Calculated properties

With PBEsol, we obtain for Mn at the Σ11 [1-10] symmetric tilt grain boundary with (113) boundary plane in fcc Rh (substitutional at Rh site, 2.78 solute atoms/nm²) a local magnetic moment on the Mn solute of 2.96 Bohr magnetons.